LiSrPO4 (space group P6_1) | hybrid DFT (HSE06) | calculated band gap: 7.06 eV